Simulation summary

orthorhombic ordered Sn0.5Si0.5O2 (Fmmm) by rigid-ion Morse (force field) (remark: without LO-TO splitting) → maximum zone-center phonon frequency (no LO-TO splitting) 1006 cm-1